Computed values

[r2SCAN+D3(BJ)-ATM] SrCa2MgAu4 (space group No. 166), (10-10) face, film 7.2 angstroms in thickness (remark: doubtful): DOS within ~0.2 eV of E_F = 0.521 states/eV per atom
[DFT-LDA] IrRh2Ni2Al5 (space group No. 123): DOS within ~0.2 eV of E_F = 0.421 states/eV per atom
[r2SCAN meta-GGA] Sc3ZnAl2 (space group No. 123), (110) face, film 9.3 angstroms in thickness: DOS within ~0.2 eV of E_F = 0.621 states/eV per atom
[HSE06 hybrid DFT] MgSnP (space group P4/nmm), (100) surface, 13.1 Å film (remark: doubtful): DOS within ~0.2 eV of E_F = 0.234 states/eV per atom
[r2SCAN meta-GGA] Pt2In3, (0001) film, about 11 Å thick, with Sn for the outermost In: DOS within ~0.2 eV of E_F = 0.503 states/eV per atom
[DFT (PBEsol)] Ti2GaGe3 (space group No. 38): DOS within ~0.2 eV of E_F = 0.318 states/eV per atom
[v2-sregTM] Ba2AuCu (space group No. 225), (110) face, film 11.0 angstroms in thickness (remark: doubtful): DOS within ~0.2 eV of E_F = 1.093 states/eV per atom
[DFT (PBEsol)] Ta5W4Zn (space group No. 123), (101) face, film 12.7 angstroms in thickness: DOS within ~0.2 eV of E_F = 0.682 states/eV per atom
[HSE06 hybrid DFT] TaMn2B4 (space group Immm): DOS within ~0.2 eV of E_F = 0.188 states/eV per atom, spin polarisation in the vicinity of the Fermi level = 11.17 %, largest on-site spin moment = 2.781 μ_B
[r2SCAN meta-GGA] Mn2Co3Ge (space group No. 164), (10-10) face, film 6.9 angstroms in thickness: DOS within ~0.2 eV of E_F = 0.597 states/eV per atom, spin polarisation in the vicinity of the Fermi level = 16.16 %, largest on-site spin moment = 3.865 μ_B
[DFT (PBEsol)] Sc2Fe3Si (space group No. 194), (10-10) face, film 4.2 angstroms in thickness: DOS within ~0.2 eV of E_F = 0.896 states/eV per atom, spin polarisation in the vicinity of the Fermi level = -25.40 %, largest on-site spin moment = 2.346 μ_B
[HSE12s+SOC] WMoGe2Si2 (space group No. 123), (110) face, film 9.2 angstroms in thickness: DOS within ~0.2 eV of E_F = 0.418 states/eV per atom
[DFT (PBEsol)] Pd5Cu4 (space group No. 139), (110) face, film 5.7 angstroms in thickness: DOS within ~0.2 eV of E_F = 0.915 states/eV per atom
[r2SCAN meta-GGA] LaYCu2Si2, (11-20)-oriented film, around 8 Å in thickness, indices relative to the ordered structure's axes: DOS within ~0.2 eV of E_F = 0.318 states/eV per atom
[r2SCAN meta-GGA] WMoGe4, (110)-oriented film, ≈9 Å thick, Mo → V substitution at the outermost Mo sites: DOS within ~0.2 eV of E_F = 0.528 states/eV per atom, spin polarisation in the vicinity of the Fermi level = 0.85 %, largest on-site spin moment = 2.169 μ_B
[HSE06 hybrid DFT] TaRu, (010) film, about 10 Å thick: DOS within ~0.2 eV of E_F = 0.488 states/eV per atom
[DFT (PBEsol)] Sr4Ca3, (110)-oriented film, thickness ≈ 10 Å, indexed as {110} in the underlying cubic cell, Sc substituted for the outermost Ca: DOS within ~0.2 eV of E_F = 2.260 states/eV per atom
[r2SCAN+D3(BJ)] Rh2Cu5 (space group No. 15), (001) face, film 10.0 angstroms in thickness: DOS within ~0.2 eV of E_F = 0.929 states/eV per atom
[r2SCAN meta-GGA] SrMg5In6, (010)-oriented film, film thickness ca. 7 Å, Miller indices {110} referred to the underlying tetragonal lattice: DOS within ~0.2 eV of E_F = 0.522 states/eV per atom
[mBEEF] MgGa2 (space group P63/mmc), (0001) surface, 3.4 Å film: DOS within ~0.2 eV of E_F = 1.296 states/eV per atom
[r2SCAN meta-GGA] Cu3AsSe4 (space group Pmn21), (110) surface, 10.1 Å film: DOS within ~0.2 eV of E_F = 0.562 states/eV per atom
[r2SCAN meta-GGA] Ti4CrPd3 (space group No. 123), (110) face, film 6.2 angstroms in thickness: DOS within ~0.2 eV of E_F = 0.809 states/eV per atom, spin polarisation in the vicinity of the Fermi level = 6.94 %, largest on-site spin moment = 3.116 μ_B
[r2SCAN meta-GGA] NbNiSn (space group No. 216): DOS within ~0.2 eV of E_F = 1.153 states/eV per atom, mean Fermi velocity ⟨v_F⟩ = 2.393 10⁵ m/s
[r2SCAN+SOC] Ti4SnBiN2 (space group No. 187): DOS within ~0.2 eV of E_F = 0.594 states/eV per atom